Calculated properties

At the RPBE at r²SCAN's lattice level, the N(O)–W(Hf) complex in HfO4Zr (Pc, #7) (polar o-phase, alternating Hf/Zr (001) layers, q = 0, 3-coordinate O site, defect point group C1) shows a N–W bond length at the defect of 1.791 Å.